DFT results

At the PBEsol on HSE06 geometries level, N$_\text{O}$-Mg$_\text{Al}$ in theta-Al$_{2}$O$_{3}$ (space group C2/m) (charge +1, spin 1/2, on the O site with 3 Al at a mean 1.83 Å and the Al site with 6 O at a mean 1.93 Å, about C1 symmetry, nucleus: Mg with 5 O at 1.94 to 2.08 Å, part of the defect, 2.75 Å from the atom with the most spin) (remark: the isotropic part lacks core polarization) shows a ²⁵Mg isotropic hyperfine coupling constant of -0.18 MHz and a ²⁵Mg axial hyperfine parameter b (A∥ = a + 2b) of -0.32 MHz.

According to DD-PBE0 on HSE06 geometries, Sc$_\text{Si}$-Mg$_\text{Si}$ in 4H-SiC (space group P6$_{3}$mc) (4H polytype, charge 0, spin 3/2, on the hexagonal site of Si and the quasi-cubic site of Si, about Cs symmetry, nucleus: Mg with 4 C at 2.08 to 2.12 Å, part of the defect, 2.08 Å from the atom with the most spin) (remark: the ground state is unsure; the isotropic part lacks core polarization) has a ²⁵Mg isotropic hyperfine coupling constant of 7.09 MHz and a ²⁵Mg axial hyperfine parameter b (A∥ = a + 2b) of 0.73 MHz.

According to hybrid DFT (HSE06), H$_\text{i}$-Mg$_\text{B}$ in h-BN (space group P6$_{3}$/mmc) (at the measured lattice, charge +1, spin 1/2, about C1 symmetry, nucleus: Mg with 4 N at 1.96 to 2.12 Å and 1 H at 2.12 Å, part of the defect, 2.0 Å from the atom with the most spin) (remark: the isotropic part lacks core polarization) has a ²⁵Mg isotropic hyperfine coupling constant of 8.26 MHz and a ²⁵Mg axial hyperfine parameter b (A∥ = a + 2b) of -0.58 MHz.

According to DD-PBE0 on HSE06 geometries, Ti$_\text{Mg}$-B$_\text{Mg}$ in MgO (charge +1, spin 1, about C1 symmetry, nucleus: Mg with 5 O at 2.01 to 2.10 Å, 3.05 Å from the atom with the most spin) (remark: the isotropic part lacks core polarization) has a ²⁵Mg isotropic hyperfine coupling constant of -0.36 MHz and a ²⁵Mg axial hyperfine parameter b (A∥ = a + 2b) of -0.27 MHz.

At the DD-PBE0 on HSE06 geometries level, Sn$_\text{Ga}$-Mg$_\text{Ga}$ in beta-Ga$_{2}$O$_{3}$ (space group C2/m) (charge +1, spin 1/2, on the Ga site with 6 O at a mean 2.00 Å and the Ga site with 6 O at a mean 2.00 Å, about C1 symmetry, nucleus: Mg with 6 O at 1.98 to 2.12 Å, part of the defect, 2.12 Å from the atom with the most spin) (remark: the isotropic part lacks core polarization) shows a ²⁵Mg isotropic hyperfine coupling constant of 2.05 MHz and a ²⁵Mg axial hyperfine parameter b (A∥ = a + 2b) of -0.30 MHz.

According to hybrid DFT (HSE06), Mg on C's site next to Si on C's site in C (space group Fd-3m) (charge +1, spin 1/2, about Cs symmetry, nucleus: Mg with 9 C at 1.82 to 2.12 Å and 1 Si at 2.23 Å, part of the defect, 1.85 Å from the atom with the most spin) (remark: probably depends on the cell's size; the isotropic part lacks core polarization) has a ²⁵Mg isotropic hyperfine coupling constant of 1.03 MHz and a ²⁵Mg axial hyperfine parameter b (A∥ = a + 2b) of -2.04 MHz.

At the hybrid DFT (HSE06) level, Sc$_\text{Hf}$-Mg$_\text{Hf}$ in monoclinic HfO$_{2}$ (charge 0, spin 1/2, about C1 symmetry, nucleus: Mg with 7 O at 2.00 to 2.44 Å, part of the defect, 2.44 Å from the atom with the most spin) (remark: the isotropic part lacks core polarization) shows a ²⁵Mg isotropic hyperfine coupling constant of 0.97 MHz and a ²⁵Mg axial hyperfine parameter b (A∥ = a + 2b) of -0.25 MHz.

According to PBEsol on HSE06 geometries, Mg$_\text{Al}$-Hf$_\text{Al}$ in AlN (charge +1, spin 1/2, about Cs symmetry, nucleus: Mg with 4 N at 1.99 to 2.18 Å, part of the defect, 2.18 Å from the atom with the most spin) (remark: the isotropic part lacks core polarization) has a ²⁵Mg isotropic hyperfine coupling constant of 3.82 MHz and a ²⁵Mg axial hyperfine parameter b (A∥ = a + 2b) of -1.44 MHz.

According to DD-PBE0 on HSE06 geometries, Sn$_\text{Zn}$-Mg$_\text{Zn}$ in ZnO (charge +1, spin 1/2, about Cs symmetry, nucleus: Mg with 4 O at 1.94 to 2.02 Å, part of the defect, 3.3 Å from the atom with the most spin) (remark: probably depends on the cell's size; the isotropic part lacks core polarization) has a ²⁵Mg isotropic hyperfine coupling constant of -2.92 MHz and a ²⁵Mg axial hyperfine parameter b (A∥ = a + 2b) of -0.09 MHz.

According to hybrid DFT (HSE06), Mg on Ti's site next to N on O's site in anatase TiO2 (space group I41/amd) (charge 0, spin 1/2, about Cs symmetry, nucleus: Mg with 5 O at 1.95 to 2.09 Å, part of the defect, 2.71 Å from the atom with the most spin) (remark: the isotropic part lacks core polarization) has a ²⁵Mg isotropic hyperfine coupling constant of 0.11 MHz and a ²⁵Mg axial hyperfine parameter b (A∥ = a + 2b) of -0.16 MHz.

According to DD-PBE0 on HSE06 geometries, v$_\text{P}$-Mg$_\text{Ga}$ in GaP (charge -1, spin 1/2, about Cs symmetry, nucleus: Mg with 3 P at 2.52 to 2.55 Å, part of the defect, 3.28 Å from the atom with the most spin) (remark: the isotropic part lacks core polarization) has a ²⁵Mg isotropic hyperfine coupling constant of 1.08 MHz and a ²⁵Mg axial hyperfine parameter b (A∥ = a + 2b) of -0.48 MHz.